Calculated properties

Calculations on N in an interstitial position in InP with r2SCAN+rVV10 (remark: the spin is unsure; a lower state may be missing) yield a unpaired electrons (charge 0) of 1 and a local moment on the N atom (charge 0, in its PAW sphere) of 0.18 μB.
Calculations on interstitial Co in ZrO2 (space group P42/nmc) with r2SCAN meta-GGA (remark: a lower state may be missing) yield a unpaired electrons (charge 0) of 1, a unpaired electrons (charge -1) of 0.0, a local moment on the Co atom (charge +7, in its PAW sphere) of 1.36 μB, a local moment on the Co atom (charge +6, in its PAW sphere) of 0.85 μB, a local moment on the Co atom (charge +2, in its PAW sphere) of 2.50 μB and a local moment on the Co atom (charge +1, in its PAW sphere) of 1.87 μB.
With r2SCAN meta-GGA, we obtain for a K atom occupying an Al lattice site in α-Al₂O₃ (space group R3̄c, No. 167) a unpaired electrons (charge -1) of 1 and a unpaired electrons (charge -2) of 0.0.
With r2SCAN meta-GGA, we obtain for Mg on Y's site in YAl3N4 (space group Cm) (an ordered alloy) a unpaired electrons (charge +1) of 0.0, a unpaired electrons (charge 0) of 1, a unpaired electrons (charge -1) of 0.0 and a local moment on the Mg atom (charge 0, in its PAW sphere) of 0.00 μB.
With r2SCAN meta-GGA, we obtain for an Au atom occupying a Hf lattice site in monoclinic HfO₂ (remark: the spin is unsure) a unpaired electrons (charge +1) of 0.0, a unpaired electrons (charge -1) of 0.0, a unpaired electrons (charge -2) of 1, a unpaired electrons (charge -3) of 0.0 and a local moment on the Au atom (charge -2, in its PAW sphere) of 0.52 μB.
With r2SCAN+rVV10, we obtain for a Cr atom occupying an In lattice site in cubic ordered In₀.₇₅Al₀.₂₅As (space group P4̄3m, No. 215) (atomically ordered alloy) a unpaired electrons (charge +1) of 2, a unpaired electrons (charge 0) of 3, a unpaired electrons (charge -1) of 4, a local moment on the Cr atom (charge +1, in its PAW sphere) of 2.60 μB, a local moment on the Cr atom (charge 0, in its PAW sphere) of 2.96 μB and a local moment on the Cr atom (charge -1, in its PAW sphere) of 3.31 μB.
Calculations on Zn in an interstitial position in Ge with r2SCAN meta-GGA (remark: the spin is unsure; a lower state may be missing) yield a unpaired electrons (charge +2) of 0.0, a unpaired electrons (charge +1) of 1, a unpaired electrons (charge 0) of 0.0 and a local moment on the Zn atom (charge +1, in its PAW sphere) of 0.18 μB.
With r2SCAN meta-GGA, we obtain for a Cu atom occupying a Ti lattice site in anatase TiO₂ (remark: the spin is unsure) a unpaired electrons (charge +3) of 0.0, a unpaired electrons (charge +1) of 0.0, a unpaired electrons (charge -1) of 2, a unpaired electrons (charge -2) of 1 and a unpaired electrons (charge -3) of 0.0.
Calculations on a B atom occupying a Mg lattice site in rutile MgF₂ (space group P4₂/mnm, No. 136) with r2SCAN meta-GGA yield a unpaired electrons (charge +1) of 0.0, a unpaired electrons (charge 0) of 1, a unpaired electrons (charge -1) of 0.0 and a local moment on the B atom (charge 0, in its PAW sphere) of 0.49 μB.
Calculations on a Ru atom occupying a Ge lattice site in alpha-GeTe with r2SCAN+rVV10 (remark: the spin is unsure) yield a unpaired electrons (charge 0) of 0.0, a unpaired electrons (charge -3) of 1, a unpaired electrons (charge -4) of 0.0 and a local moment on the Ru atom (charge -3, in its PAW sphere) of 0.39 μB.
Calculations on Na in an interstitial position in rhombohedral perovskite AlLaO₃ with r2SCAN meta-GGA (remark: a lower state may be missing) yield a unpaired electrons (charge +1) of 0.0 and a unpaired electrons (charge 0) of 1.
Calculations on interstitial Zn in Si2ON2 (space group Cmc21) with r2SCAN meta-GGA (remark: the spin is unsure; a lower state may be missing) yield a unpaired electrons (charge +2) of 0.0, a unpaired electrons (charge +1) of 1, a unpaired electrons (charge 0) of 0.0, a unpaired electrons (charge -2) of 0.0 and a local moment on the Zn atom (charge +1, in its PAW sphere) of 0.41 μB.
With r2SCAN meta-GGA, we obtain for a C atom occupying a B lattice site in c-BN a unpaired electrons (charge +1) of 0.0, a unpaired electrons (charge 0) of 1, a unpaired electrons (charge -1) of 0.0 and a local moment on the C atom (charge 0, in its PAW sphere) of 0.44 μB.
Calculations on a B atom occupying an O lattice site in wurtzite BeO (space group P6₃mc, No. 186) with r2SCAN meta-GGA (remark: the spin is unsure) yield a unpaired electrons (charge -2) of 1 and a unpaired electrons (charge -3) of 0.0.
With r2SCAN meta-GGA, we obtain for Pt in an interstitial position in 4H-SiC (space group P6₃mc, No. 186) (remark: the spin is unsure; a lower state may be missing) a unpaired electrons (charge +2) of 0.0, a unpaired electrons (charge +1) of 1, a unpaired electrons (charge 0) of 0.0 and a local moment on the Pt atom (charge +1, in its PAW sphere) of 0.13 μB.
With r2SCAN meta-GGA, we obtain for a Ru atom occupying a Ti lattice site in rhombohedral ordered PbZr₀.₅Ti₀.₅O₃ (space group R3m, No. 160) (remark: the spin is unsure) a unpaired electrons (charge -2) of 0.0, a local moment on the Ru atom (charge +3, in its PAW sphere) of 0.85 μB, a local moment on the Ru atom (charge +2, in its PAW sphere) of 1.43 μB, a local moment on the Ru atom (charge +1, in its PAW sphere) of 2.01 μB, a local moment on the Ru atom (charge 0, in its PAW sphere) of 1.50 μB and a local moment on the Ru atom (charge -1, in its PAW sphere) of 0.83 μB.
Calculations on Ta on W's site in WO3 (space group P21/c) with r2SCAN meta-GGA (remark: the spin is unsure) yield a unpaired electrons (charge +2) of 1 and a unpaired electrons (charge -1) of 0.0.
With r2SCAN meta-GGA, we obtain for Si on Al's site in YAG (Y3Al5O12) (space group Ia-3d) (on the 24d site with 4 O neighbours at a mean 1.77 Å) a unpaired electrons (charge +1) of 0.0 and a unpaired electrons (charge 0) of 1.
Calculations on an As atom occupying a Ge lattice site in rutile GeO₂ with r2SCAN meta-GGA yield a unpaired electrons (charge +1) of 0.0 and a unpaired electrons (charge 0) of 1.
Calculations on Mo on Li's site in ferroelectric LiTaO3 (space group R3c) with r2SCAN meta-GGA (remark: the spin is unsure) yield a unpaired electrons (charge +5) of 0.0, a unpaired electrons (charge +4) of 1, a unpaired electrons (charge +3) of 2, a unpaired electrons (charge +2) of 3, a unpaired electrons (charge +1) of 2 and a unpaired electrons (charge -1) of 0.0.
Calculations on a Ga atom occupying a W lattice site in 2H-WS₂ (space group P6₃/mmc, No. 194) with r2SCAN+rVV10 (remark: the spin is unsure) yield a unpaired electrons (charge -2) of 1 and a local moment on the Ga atom (charge -2, in its PAW sphere) of 0.01 μB.
Calculations on Ge on Ga's site in CuAu-ordered GaAlAs2 (space group P-4m2) (an ordered alloy) with r2SCAN meta-GGA yield a unpaired electrons (charge +1) of 0.0 and a unpaired electrons (charge 0) of 1.
Calculations on interstitial B in alpha-Si3N4 (space group P31c) with r2SCAN meta-GGA (remark: the spin is unsure; a lower state may be missing; the guest may have taken a host atom's site) yield a unpaired electrons (charge +1) of 0.0.
With r2SCAN+rVV10, we obtain for a Ru atom occupying an Al lattice site in AlSb (remark: the spin is unsure) a unpaired electrons (charge +1) of 0.0, a unpaired electrons (charge 0) of 1 and a local moment on the Ru atom (charge 0, in its PAW sphere) of 0.62 μB.
With r2SCAN meta-GGA, we obtain for a Ge atom occupying an Y lattice site in orthorhombic YF₃ a unpaired electrons (charge +1) of 0.0, a unpaired electrons (charge -1) of 0.0, a unpaired electrons (charge -2) of 1, a unpaired electrons (charge -3) of 0.0 and a local moment on the Ge atom (charge -2, in its PAW sphere) of 0.42 μB.
Calculations on a Pt atom occupying a Ta lattice site in B-Ta₂O₅ with r2SCAN meta-GGA (remark: the spin is unsure) yield a unpaired electrons (charge +3) of 2, a unpaired electrons (charge +2) of 3, a unpaired electrons (charge +1) of 2, a unpaired electrons (charge 0) of 1, a unpaired electrons (charge -1) of 0.0 and a unpaired electrons (charge -2) of 1.
Calculations on interstitial K in α-quartz SiO2 (space group P3221) with r2SCAN meta-GGA (remark: a lower state may be missing) yield a unpaired electrons (charge +1) of 0.0 and a unpaired electrons (charge 0) of 1.
With r2SCAN meta-GGA, we obtain for a Sr atom occupying an Al lattice site in AlAs a unpaired electrons (charge +1) of 0.0, a unpaired electrons (charge 0) of 1 and a unpaired electrons (charge -1) of 0.0.
Calculations on K on Si's site in GeSi3 (space group P-4m2) (an ordered alloy, on the 2g site with 2 Si + 2 Ge neighbours at a mean 2.38 Å) with r2SCAN meta-GGA (remark: the spin is unsure) yield a unpaired electrons (charge +1) of 2, a unpaired electrons (charge 0) of 1, a local moment on the K atom (charge +1, in its PAW sphere) of 0.06 μB and a local moment on the K atom (charge 0, in its PAW sphere) of 0.03 μB.
Calculations on Nb on La's site in hexagonal La2O3 (space group P-3m1) with r2SCAN meta-GGA (remark: the spin is unsure) yield a unpaired electrons (charge +2) of 0.0, a unpaired electrons (charge +1) of 1, a unpaired electrons (charge -1) of 1, a unpaired electrons (charge -2) of 0.0, a local moment on the Nb atom (charge +1, in its PAW sphere) of 0.59 μB and a local moment on the Nb atom (charge -1, in its PAW sphere) of 0.64 μB.
Calculations on K at a substitutional site in Si with r2SCAN meta-GGA (remark: the spin is unsure) yield a unpaired electrons (charge 0) of 1, a unpaired electrons (charge -1) of 0.0 and a local moment on the K atom (charge 0, in its PAW sphere) of 0.02 μB.
Calculations on a Zn atom occupying an Al lattice site in monoclinic ordered In₀.₁₂₅Al₀.₈₇₅N (space group Cm, No. 8) (ordered compound, not a random alloy, Wyckoff site 4b, 4 × N at d_avg = 1.90 Å) with r2SCAN meta-GGA yield a unpaired electrons (charge 0) of 1 and a unpaired electrons (charge -1) of 0.0.